crystal & space group & theory & remark & top optical phonon [cm-1] \\
\hline
ordered Mo0.5W0.5RhCo2 & Amm2, No. 38 & MACE-MPA-0 (machine-learned potential) & without LO-TO splitting & 263 \\
HgPb2S3 & Immm, No. 71 & MACE-MPA-0 (machine-learned potential) & without LO-TO splitting & 215 \\
CsF6Rb2Ru & Fm-3m, No. 225 & SevenNet-l3i5 (machine-learned potential) & without LO-TO splitting & 519 \\
Al4Hf2Y & I4/mmm, No. 139 & MACE-MPA-0 (machine-learned potential) & without LO-TO splitting & 320 \\
MgHf5 & P-62m & MACE-MPA-0 (machine-learned potential) & without LO-TO splitting & 249 \\
ScPtNiCu & Pmmm & DFT-PBEsol & without LO-TO splitting & 274 \\
ordered LaP0.5As0.5 & P4/mmm, No. 123 & DFT-PBEsol & without LO-TO splitting & 194 \\
CoCu3 & Cmmm & PET-OMat-S (machine-learned potential) & without LO-TO splitting & 265 \\
LaPb2PtSi & I4mm, No. 107 & HISS & without LO-TO splitting & 399 \\
HfPd3Si5 & Imm2, No. 44 & MACE-MPA-0 (machine-learned potential) & without LO-TO splitting & 295 \\
CaMgV2O7 & C2 & DFT-PBEsol & without LO-TO splitting & 909 \\
LuHBrI & P-3m1 & optB88-vdW & without LO-TO splitting & 1039 \\